SiO2 on polar Al0.25Ga0.75N surfaces, Ga dangling bond (backed by three N) with Si in place of the Ga (charge 0; 0.5 Å into the Al0.25Ga0.75N from the interface at the metal face (0001) of Al0.25Ga0.75N; nearest its centre are Si at 0.0 Å, N at 1.9 Å and N at 1.9 Å) in a stack; PBEsol on HSE06 geometries (remark: atoms' shifts narrowly missed their lab check; one small model of the interface); initial-state Ga 2p binding-energy shift caused by the defect (one atom 3.2 Å from the defect's centre) 0.12 eV; initial-state O 1s binding-energy shift caused by the defect (one atom 3.2 Å from the defect's centre) 0.22 eV; initial-state Al 2p binding-energy shift caused by the defect (one atom 3.3 Å from the defect's centre, the lower in value of 2 sorts there) 0.05 eV; initial-state Al 2p binding-energy shift caused by the defect (one atom 3.3 Å from the defect's centre, the higher in value of 2 sorts there) 0.14 eV; initial-state Ga 2p binding-energy shift caused by the defect (mean over 2 atoms 3.3 Å from the defect's centre) 0.05 eV; initial-state N 1s binding-energy shift caused by the defect (one atom 3.4 Å from the defect's centre) -0.06 eV
a-Al2O3/a-InGa3Zn2O8 stack, O vacancy (charge +2; 1.9 Å into the amorphous Al2O3 from the interface; nearest its centre are O at 2.0 Å, Al at 2.2 Å and Al at 2.3 Å) in a stack; PBEsol on HSE06 geometries (remark: atoms' shifts narrowly missed their lab check; one small model of the interface); initial-state Ga 2p binding-energy shift caused by the defect (one atom 3.0 Å from the defect's centre) 0.84 eV; initial-state O 1s binding-energy shift caused by the defect (one atom 3.0 Å from the defect's centre) 0.68 eV; initial-state Al 2p binding-energy shift caused by the defect (one atom 3.0 Å from the defect's centre) 0.65 eV; initial-state Ga 2p binding-energy shift caused by the defect (one atom 3.3 Å from the defect's centre) 0.63 eV; initial-state O 1s binding-energy shift caused by the defect (one atom 3.4 Å from the defect's centre) 0.66 eV